PBEsol run on α-cristobalite SiO2(101) surface with 4.9 single silanol groups per nm², band of the bend of OH bonded to Si (mixed with the Si-O stretch of OH bonded to Si; motion of the slab's own bonds; 4 modes per cell) at the reacting site before the step O-H* + HfCp2Cl2 → O-Hf(C5H5)2Cl* + HCl, cell area 1.6 nm² (remark: not checked against measurements) finished: absolute IR intensity A per cell (E-field perpendicular to the surface) = 50 km/mol